body-centered cubic potassium, biaxial ε_∥ = +2%, (001) plane by PBEsol → resistivity at 300 K 6.5 μΩ cm [expt.: unstrained K (Im-3m): resistivity = 7.19 μΩ cm (293 K)]